Calculated properties

With v2-sregTM, we obtain for Pb substituting for Cu in Cu3Sn in P63/mmc (1 in 18) a density of states within about 0.4 eV of the Fermi energy of 0.267 states/eV per atom. With HSE06, we obtain for the (001) surface of FePt3Ga in C2/c (6.6 Å film) a density of states within about 0.2 eV of the Fermi energy of 0.296 states/eV per atom and a maximum atom-resolved spin moment of 3.709 μ_B.